First-principles data

Sr2HfTiO6 (space group I4/m), +1% biaxial strain in the (110) plane by PBEsol+U => energy relative to the unstrained structure 3.045 meV per atom, average of the two in-plane principal stresses (tension taken as positive) 3.769 GPa
Ru2GeSi (space group P21), +1.5% uniaxial strain along [010], other dimensions held by GGA-PBE => lowest zone-center optical phonon frequency (negative if imaginary) 127.5 cm-1
CuGaSiO₄ (space group Cc) by r²SCAN => ΔH_f -2.0 eV atom⁻¹
SnBr₄ (space group P2₁/c), shear strain of +0.75% between the [010] and [001] directions by LDA => average electron effective mass 0.52 mₑ
spinel CoNi₂O₄ (space group Fd-3m) by PBE+U => cell volume per atom 10 A^3/atom
NiCrO₄ (space group Cmcm), ε_[100] = -1%, uniaxial by GGA-PBE => net magnetic moment μ 0.3 Bohr magnetons per atom
ordered InP₀.₅Sb₀.₅ (space group Cm), (001) in-plane biaxial strain of -1.5% by LDA => lattice constant a 6.101 Å, cell parameter along the b axis 5.444 Å, lattice parameter c 6.253 Å, ρ_calc 6.971 g/cm3, mean NN distance 2.658 Å, shortest bond length from P to its first coordination sphere 2.632 Å
GeSiCSn (space group P3m1) by GGA-PBE => DOS near E_F (about ±0.2 eV) 0.062 states/eV per atom